First-principles data

DFT (LDA) predicts that Hf2Ti2VN5 in I4/mmm, no. 139 has a density of electronic states g(E) within roughly 0.2 eV on either side of the Fermi level of 0.484 states/eV per atom.
revTPSS gives TiSi2-type titanium digermanide (-2.25% biaxial strain in the (001) plane) a density of electronic states g(E) within roughly 0.2 eV on either side of the Fermi level of 0.370 states/eV per atom.
DFT-PBEsol predicts that Ti3VWC5 in R3m, no. 160 has a density of electronic states g(E) within roughly 0.2 eV on either side of the Fermi level of 0.315 states/eV per atom.
DFT (LDA) gives Fe2P-type Pt2Ge in P-62m (+0.75% uniaxial strain along [1-100]) a density of electronic states g(E) within roughly 0.2 eV on either side of the Fermi level of 0.227 states/eV per atom.